Simulation summary

[one-shot HSE06 on r2SCAN+rVV10 orbitals and geometries] freestanding (100)-oriented Hf0.5Zr0.5O2 thin film 6 cation layers thick, cut from the ferroelectric orthorhombic Pca2_1 phase, c-axis polarization, alternating hafnium and zirconium planes, H2O uptake of 1 per 26 Å² per side (remark: the same calculation in r2SCAN+rVV10 missed its lab check; the bare film is only metastable): mean H2O uptake energy per molecule, relative to the adsorbate-free film (negative if downhill) = -1.683 eV